DFT results

- trigonal Mg2CdHgTe4 (11-20) (P3m1, No. 156), 6.9 Å thick film: r²SCAN specific surface energy 0.28 J/m²
- tetragonal BaYAg2 (110) (P4/mmm, No. 123), 8.0 Å thick film: LDA (remark: doubtful: it includes the strain energy of another functional's geometry) specific surface energy 0.96 J/m²